Computed values

At the GGA-PBEsol level, GaInSe$_{2}$ (Pmn2$_{1}$) shows a directionally averaged hole effective mass (harmonic mean) of 0.419 m0, a Voigt–Reuss–Hill shear modulus of 22.82 GPa, a VRH-averaged elastic modulus E of 56.08 GPa, a Poisson's ratio ν$_{H}$ in the Hill approximation of 0.229 and a speed of sound (longitudinal, polycrystalline) of 3.285 km s⁻¹. At the HSE level, AsGe$_{4}$Li$_{2}$Sb$_{5}$ (Cm) shows a cell volume per atom of 28.0 A^3/atom. At the r²SCAN level, In2PbCl6 (R3) shows a cell volume per atom of 29.1 A^3/atom. At the HSE level, beta-hafnium molybdate (C2/c) (-1% biaxial strain in the (001) plane) shows a d$_{max}$ from Hf to its first coordination shell of 2.276 Å and a lattice strain perpendicular to the (001) planes of 0.803 %. According to PET-MAD-S 1.6 (machine-learned potential), PtRhB2 (I-4m2) has a lowest zone-center optical phonon frequency (negative if imaginary) of 131.4 cm^-1. According to GGA-PBEsol, fergusonite lutetium niobate (C2/c) has a lowest zone-center optical phonon frequency (negative if imaginary) of 110.5 cm^-1. At the PBEsol+DMFT level, Ag$_{3}$Bi$_{6}$Ni$_{2}$Pt (R$\bar{3}$) (-1% biaxial strain in the (0001) plane) shows a largest persistent d-electron local moment in the paramagnet of 0.051 μ_B, a largest instantaneous d-shell moment m$_{inst}$ of 0.952 μ_B and a quasiparticle mass enhancement of 1.093. At the GGA-PBEsol level, O$_{8}$P$_{2}$PbZr (P$\bar{3}$m1) (remark: doubtful) shows an effective mass of electrons of 1.04 m0.